Simulation summary

r²SCAN run on N₆₄Ta₆₃Zr in Fm3̄m, no. 225 finished: net magnetization = 0.00 μB/atom
r2SCAN+rVV10 run on Bi₂₄CuSb₇Te₄₈ in Cm, no. 8 finished: net magnetization = 0.00 μB/atom
BEEF-vdW run on Tb2MgPd2 in P4/mbm, interstitial H (remark: 4f moments left out) finished: binding energy (BE) of one additional H atom = 0.37 eV, V(host + one H atom) − V(host) = -1.1 Å³, change in total magnetization of the cell upon insertion of one H atom = 0.00 Bohr magnetons
HSE06 run on MoN₂Y in P1̄, no. 2 finished: calculated E_g (direct) = 1.17 eV
r²SCAN run on Al₂As₂O₇Sr in R32, no. 155 finished: rigidity modulus = 28 GPa, Young's modulus = 73 GPa
RPBE run on BPd₄ in C2/c, no. 15, (100) surface plane finished: work function Φ = 4.71 eV
HSE06 run on IrPSe in P2₁3, no. 198 finished: calculated bandgap energy = 2.26 eV
r2SCAN+U+rVV10 run on Pb5Hf5O14 in P1 finished: net magnetization = 0.00 μB/atom